DFT results

When As4 Cd1 In4 Se1 (#160) is calculated with DFT-PBEsol, the volume is 28.2 Å³ per atom.
We ran DFT-r2SCAN on intermetallic YLu₅Ru₄Ni₂ (#139) and found that its density of states within about 0.4 eV of the Fermi level is 0.494 states/eV per atom, its shear modulus (Hill average) is 56.04 GPa, its Young's modulus (Hill average) is 145.5 GPa, its energy of mixing from Y3Ru2Ni and Lu3Ru2Ni in the P4/mmm structure is 4.460 meV/atom, its Poisson's ratio (Hill average) is 0.298 and its longitudinal speed of sound in a polycrystal is 4.155 km/s.
When intermetallic ZrRuRhGa (#216) is calculated with PET-OMat-S (machine-learned potential), the longitudinal speed of sound in a polycrystal is 5.600 km/s, the transverse speed of sound in a polycrystal is 3.036 km/s and the elastic Debye temperature is 403.0 K.
When Ba4 O1 S3 (#215) is calculated with MACE-MPA-0 (machine-learned potential), the bulk modulus is 38 GPa.